WTaTe4 (P-6m2, No. 187) / PET-MAD-S 1.6 (machine-learned potential) (remark: doubtful: it includes the strain energy of another functional's geometry) / formation energy from the elements -0.2 eV/atom
CaHgAs (P6_3/mmc, No. 194) / DFT-PBEsol / formation energy from the elements -0.6 eV/atom
Al4P2AsSb (Amm2, No. 38) / PET-OMat-S (machine-learned potential) / formation energy from the elements -0.4 eV/atom
3R-MoSSe (R3m) / r2SCAN+D3(BJ) / formation energy from the elements -0.9 eV/atom
TiTaCN (P4/mmm) / LAK / formation energy from the elements -1.2 eV/atom
Co2PdNi2 (R-3m, No. 166) / SevenNet-l3i5 (machine-learned potential) / formation energy from the elements 0.1 eV/atom
YSc3AlN5 (R3m, No. 160) / PET-OMat-S (machine-learned potential) / formation energy from the elements -1.7 eV/atom
Ti4Pt3CoSi8 (Pm, No. 6) / BLYP (remark: doubtful: it includes the strain energy of another functional's geometry) / formation energy from the elements -0.3 eV/atom